* Mn2GeO4 (Pbam): r²SCAN+U formation energy -1.99 eV per atom
* Ca3Al3SbSi2O14 (P321): r²SCAN formation energy -3.08 eV per atom
* Sn$_{0.485}$Zr$_{0.515}$Se$_{2}$ (P$\bar{3}$m1, #164), disordered solid solution: r²SCAN+rVV10 formation energy -0.98 eV per atom
* Sr$_{0.25}$La$_{0.75}$Al$_{4}$ (I4/mmm, #139), disordered solid solution: r²SCAN formation energy -0.35 eV per atom
* Cu$_{2}$Zn$_{0.5}$Fe$_{0.5}$GeS$_{4}$ (I$\bar{4}$2m, #121), disordered solid solution: r²SCAN formation energy -0.52 eV per atom
* La$_{2}$MoO$_{6}$ (I4$_{1}$/acd, #142): r²SCAN formation energy -3.18 eV per atom
* MgGa$_{2}$V$_{3}$O$_{8}$ (C2/m, #12): r²SCAN+U formation energy -2.48 eV per atom
* Mn$_{2}$VSbO$_{6}$ (P2$_{1}$/c, #14): r²SCAN+U formation energy -2.04 eV per atom
* (Mn$_{0.75}$Cr$_{0.25}$)$_{2}$B (I4/mcm, #140), disordered solid solution: r²SCAN formation energy -0.26 eV per atom
* ScCo$_{0.5}$Pt$_{0.5}$Si (Pnma, #62), disordered solid solution: r²SCAN formation energy -1.01 eV per atom
* Zr2SiAsTe2 (P-4m2): r²SCAN+rVV10 formation energy -0.98 eV per atom
* RhAl0.733In0.267 (Pm-3m), random alloy: r²SCAN formation energy -0.94 eV per atom
* SrAg0.233Cu0.767SF (P4/nmm), random alloy: r²SCAN formation energy -2.29 eV per atom
* BaMn$_{3}$O$_{6}$ (C2/m, #12): r²SCAN formation energy -2.30 eV per atom
* Ti$_{0.103}$Zr$_{0.897}$S$_{2}$ (P$\bar{3}$m1, #164), disordered solid solution: r²SCAN+rVV10 formation energy -1.76 eV per atom
* Ba$_{4}$Mn$_{3}$O$_{10}$ (Cmce, #64): r²SCAN+U formation energy -2.61 eV per atom